Si-I, Ga_Si–Ga_Si complex, charge -1, spin 1/2, about D3d symmetry, nucleus: Si with 4 Si at 2.35 to 2.36 Å, 3.75 Å from the atom with the most spin, mean of 6 alike by PBEsol on HSE06 geometries (remark: the isotropic part lacks core polarization) -> ²⁹Si Fermi contact term -16.2 MHz, anisotropic ²⁹Si hyperfine constant b (A∥ = a + 2b) -3.89 MHz
4H-SiC in P63mc, vacancy of C next to a vacancy of Si, 4H polytype, charge 0, spin 1, on the hexagonal site of Si and the quasi-cubic site of C, about Cs symmetry, nucleus: Si with 4 C at 1.83 to 1.91 Å, 1.83 Å from the atom with the most spin, mean of 2 alike, the 2nd highest in isotropic coupling's size of 3 such by r²SCAN on HSE06 geometries (remark: the ground state is unsure; the isotropic part lacks core polarization) -> ²⁹Si Fermi contact term 12.1 MHz, anisotropic ²⁹Si hyperfine constant b (A∥ = a + 2b) 0.13 MHz
sinoite (Si₂N₂O), Fe_Si defect, charge -1, spin 5/2, about C1 symmetry, nucleus: Si with 1 O at 1.63 Å and 3 N at 1.67 to 1.74 Å, 2.99 Å from the atom with the most spin by PBEsol on HSE06 geometries (remark: the isotropic part lacks core polarization) -> ²⁹Si Fermi contact term -3.74 MHz, anisotropic ²⁹Si hyperfine constant b (A∥ = a + 2b) -0.52 MHz
α-quartz SiO2 in P3221, Fe on Si's site, charge 0, spin 2, about C2 symmetry, nucleus: Si with 4 O at 1.60 to 1.62 Å, 3.2 Å from the atom with the most spin, mean of 2 alike by DD-PBE0 on HSE06 geometries (remark: the isotropic part lacks core polarization) -> ²⁹Si Fermi contact term -7.89 MHz, anisotropic ²⁹Si hyperfine constant b (A∥ = a + 2b) -0.92 MHz
β-Si₃N₄, V_N defect, charge -2, spin 1/2, on the N site with 3 Si at a mean 1.74 Å, about Cs symmetry, nucleus: Si with 4 N at 1.70 to 1.75 Å, 3.23 Å from the atom with the most spin by hybrid DFT (HSE06) (remark: the isotropic part lacks core polarization) -> ²⁹Si Fermi contact term -69.1 MHz, anisotropic ²⁹Si hyperfine constant b (A∥ = a + 2b) -3.06 MHz
zinc-blende Si₀.₅Ge₀.₅, V_Ge defect, an ordered alloy, charge -3, spin 1/2, about C2v symmetry, nucleus: Si with 4 Ge at 2.40 to 2.43 Å, 4.32 Å from the atom with the most spin, mean of 4 alike by DD-PBE0 on HSE06 geometries (remark: a lower, rearranged state exists; the state is in doubt; the isotropic part lacks core polarization) -> ²⁹Si Fermi contact term -13.0 MHz, anisotropic ²⁹Si hyperfine constant b (A∥ = a + 2b) -2.23 MHz